First-principles data

Within LDA, LiRhSbY (F-43m) is found to have an orientationally averaged effective hole mass (harmonic average) of 0.322 mₑ. ordered Hg0.2Zn0.8Te0.6S0.4 (P1) was studied in LDA, where its orientationally averaged effective hole mass (harmonic average) equals 0.179 mₑ. BrIOSr2 (C2/m) was studied in GGA-PBEsol (remark: doubtful), where its orientationally averaged effective hole mass (harmonic average) equals 3.238 mₑ. Within r²SCAN, MgS2SeZn2 (Imm2) is found to have an orientationally averaged effective hole mass (harmonic average) of 0.510 mₑ. IrKS2 (R3m) was studied in r²SCAN, where its orientationally averaged effective hole mass (harmonic average) equals 0.997 mₑ. Cs2PdSe2 (Immm) was studied in MS1, where its orientationally averaged effective hole mass (harmonic average) equals 1.411 mₑ. Within optPBE-vdW, ordered SiSbTe1.5Se1.5 (P1) is found to have an orientationally averaged effective hole mass (harmonic average) of 0.715 mₑ, a maximum phonon frequency at Γ (simulation cell) of 492.4 1/cm and an energy of mixing ΔE_mix (reference states: SiSbTe3 and SiSbSe3, both in space group R-3) of 4.029 meV per atom. Within LDA, ordered GaP0.8As0.2 (I-4m2) is found to have an orientationally averaged effective hole mass (harmonic average) of 0.169 mₑ.